| compound | system | method | remark | result |
|---|---|---|---|---|
| freestanding (101)-oriented HfO₂ thin film 4 cation layers thick, cut from the ferroelectric orthorhombic Pca2_1 phase | c-axis polarization, per 36 Å² cell: 1 extra OH⁻ on the positive side, 1 extra H⁺ on the negative side | HSE06 on r2SCAN+rVV10 geometries | this method missed its lab check; sensitive to the arrangement of H; the k-mesh can miss a band edge | ionisation potential from the bulk valence band maximum at the positively polarised face 7.16 eV; bulk-based ionization potential (IP) of the negative polar face 7.27 eV |
| freestanding (011)-oriented Hf₀.₅Zr₀.₅O₂ thin film 8 cation layers thick, cut from the ferroelectric orthorhombic Pca2_1 phase | c-axis polarization, alternating hafnium and zirconium planes, uptake of 1 OH⁻ per 37 Å² on the positive face and as many H⁺ on the negative face | HSE06 on r2SCAN+rVV10 geometries | not checked against measurements; sensitive to the arrangement of H; the k-mesh can miss a band edge | ionization potential E_vac − E_VBM at the positively polarized surface 7.79 eV; ionization energy of the negative polar surface 6.36 eV; EA of the positively polarized surface 2.85 eV; EA (negative polar face) 1.42 eV; calculated band-gap energy (counting any surface states) 4.94 eV |